Calculated properties

Calculations on Na2LiF3 (space group P-3m1) with PBE+D4 yield a calculated Eg^dir of 6.516 eV. With LDA, we obtain for RuIr (space group #123) a density of states N(E) averaged over approximately EF ± 0.2 eV of 0.931 states/eV per atom and an avg. Fermi velocity vF of 6.701 10⁵ m/s. With LDA, we obtain for TaNbC₂ (space group #187) a formation energy from the elements of -0.44 eV atom⁻¹. With PBE, we obtain for a (112̄0)-oriented zinc silicon phosphide surface (space group #156) (5.7-Å-thick slab) a specific surface energy of 0.55 J m-2. Calculations on bismoclite (bismuth chloride oxide) with PBE+D3(BJ) yield a calculated bandgap of 2.65 eV. Experimentally, it has a band gap of 3.46 eV (298 K, indirect, optical absorption). Calculations on anti-NiAs-type niobium nitride with PET-MAD-S 1.6 (machine-learned potential) yield a formation energy from the elements of -1.34 eV atom⁻¹. As measured, NbN (phase not stated) has a formation enthalpy of -59 kcal/mol (298 K). With SevenNet-0 (machine-learned potential), we obtain for the (010) surface of TiNbSi4 (space group Amm2) (5.3 Å film) a specific surface energy of 1.73 J m-2. Calculations on Sn₃Si₅GeC₉ (space group #157) with SevenNet-0 (machine-learned potential) yield a formation energy from the elements of 0.27 eV atom⁻¹. With PBE+D3(BJ), we obtain for a (112̄0)-oriented MgZnO₂ surface (space group #160) (6.5-Å-thick slab) (remark: doubtful: it includes the strain energy of another functional's geometry) a specific surface energy of 1.64 J m-2. With PBEsol, we obtain for a neutral Li antisite on the Mg site (LiMg) in orthorhombic lithium magnesium nitride (24-atom supercell) (remark: doubtful: the moment doesn't fit the electron count, so bands are partly filled on this k-mesh) a total spin moment ms of the cell of 0.817 μB and a largest local magnetic moment (spin contribution) of 0.105 μB. Calculations on a P dopant on a C site (PC) in Ge₃C (space group #115) (1/8 substitution) with PET-OMat-S (machine-learned potential) yield a substitutional energy of -1.38 eV. With PBEsol, we obtain for the (100) surface of NaAlSi (space group P4/nmm) (4.1 Å film) a CBM depth below vacuum of 2.84 eV. With PBEsol, we obtain for Al2Ga2PSb3 (space group Amm2) a mean atomic volume of 26.6 A^3/atom. Calculations on the (11-20) surface of Ga2AlP2Sb (space group P3m1) (8.1 Å film) with HSE03 yield a CBM depth below vacuum of 3.91 eV. With LDA, we obtain for the (001) surface of FeTi2S4 (space group C2/m) (5.0 Å film) (remark: doubtful) an average nearest-neighbor distance of 2.225 Å, a film thickness measured between the outermost atomic centers of 4.402 Å and a shortest nearest-neighbor distance of 2.195 Å. With PBE, we obtain for a neutral In vacancy (site 2 of 2) in Sc3In2AlN6 (space group P3m1) (36-atom cell) a total spin moment ms of the cell of 2.999 μB and a largest local magnetic moment (spin contribution) of 0.551 μB. Calculations on Pb₃S₂Se (space group #139) with MACE-MPA-0 (machine-learned potential) (remark: without LO-TO splitting) yield a highest Γ-point phonon frequency of 187 1/cm. With LDA, we obtain for a neutral Ti vacancy (VTi) in TiNiSi₂ (space group #123) (32-atom supercell) a density of states N(E) averaged over approximately EF ± 0.4 eV of 0.519 states/eV per atom. With PBEsol, we obtain for a neutral Cd vacancy in CaCd3 (space group Pm-3m) (32-atom cell, Cd-rich) an energy of formation of 0.63 eV. Calculations on a neutral In antisite on the Li site (InLi) in Li₂LuIn (space group #225) (32-atom supercell) with optB88-vdW yield a density of states N(E) averaged over approximately EF ± 0.4 eV of 0.274 states/eV per atom. With LDA, we obtain for a Sb dopant on a Nb site (SbNb) in TaNbS₃Se (space group #156) (1/4 substitution) a density of states N(E) averaged over approximately EF ± 0.4 eV of 0.538 states/eV per atom. Calculations on a (112̄0)-oriented VWCN surface (space group #160) (7.5-Å-thick slab) with r²SCAN+rVV10 yield a density of states N(E) averaged over approximately EF ± 0.2 eV of 0.582 states/eV per atom. Calculations on a (111)-oriented L12 Zr₃Al surface (10.1-Å-thick slab) with PBE yield a density of states N(E) averaged over approximately EF ± 0.2 eV of 1.500 states/eV per atom. With PBEsol, we obtain for Ag₄Pb₂HfSnSe₈ (space group #5) an electron effective mass m* of 0.60 m0.